compound	space group	case	functional	mean atomic volume [Å^3/atom]
PbTiSr2O6	P4/mmm	pressure: 2.5 GPa	PET-OMAD-S (machine-learned potential)	13.2
ZnCdMgO3	P21	biaxially strained by -1.5% in the (001) plane	MACE-MPA-0+D3(BJ) (machine-learned potential)	13.1